First-principles data

crystal, space group, system, method, remark, "E_f^eff (300 °C, stoichiometric) [eV]", effective formation energy at 300 °C with 0.2 at.% excess Si [eV], effective formation energy at 300 °C with 0.2 at.% excess W [eV]
tungsten disilicide (WSi2), I4/mmm, point defect W_Si, RPBE + dilute-defect thermodynamics, not checked against measurements; may not be converged with the cell's size, 4.71, 7.29, -0.02